{"formula": "La₃YAs₄", "sg": "I4/mmm", "case": "substitutional Hf impurity at the Y site, 1 in 4", "xc": "DFT-PBE", "electronic DOS in a window of about ±0.4 eV centered on the Fermi energy [states/eV per atom]": 0.143}
{"formula": "NiCu₃Al₄", "sg": "P4/mmm", "case": "substitutional In impurity at the Al site (14-fold site), 25% In", "xc": "DFT-PBEsol", "a-axis lattice constant [angstrom]": 3.023, "c [angstrom]": 11.76, "average nearest-neighbor distance at the 14-coordinate dopant site [angstrom]": 2.878, "change in cell volume per atom [%]": 6.928}
{"formula": "HfTa2NbC4", "sg": "C2/m", "case": "(010) surface, 6.3 Å film", "xc": "DFT-r2SCAN", "surface formation energy [J/m2]": 3.5}
{"formula": "NbOI₂", "sg": "C2", "case": "sheet, 1 layer", "xc": "optB86b-vdW", "ionization potential (IP) [eV]": 5.4}